Calculated properties

Nb2ScO6 in P-1 / r²SCAN / density 5.071 g/cc / average distance from each atom to its closest neighbor 1.999 Å / unit-cell parameter a 4.791 Å / b-axis length 5.720 Å / c-axis length 7.838 Å
CdCr2C in R3m, with the lattice vectors of Cr2AlC / GGA-PBEsol / Debye temperature from elastic constants 603.6 K
Ta2Hf3Se9Te in P3m1 / HSE / average DOS within approximately ±0.4 eV of the Fermi level 0.271 states/eV per atom
CuRh2ScB in P4/mmm / r²SCAN / average DOS within approximately ±0.2 eV of the Fermi level 0.309 states/eV per atom
BiAuCa in P63mc, +1.5% (0001) biaxial strain / r²SCAN / strain perpendicular to the (0001) plane -1.109 %
thortveitite-type In2Ge2O7 / HSE / theoretical min. direct gap 3.901 eV; vs measured: band gap 4.43 eV
In4AuAg2 in C2/m, with the lattice vectors of Pd2AuIn4 / AM05 / average DOS within approximately ±0.2 eV of the Fermi level 0.348 states/eV per atom
HfTiZr4Si4 in P4/m, +2% biaxial strain in the (001) plane / r²SCAN+SOC / theoretical electronic band gap 0.00 eV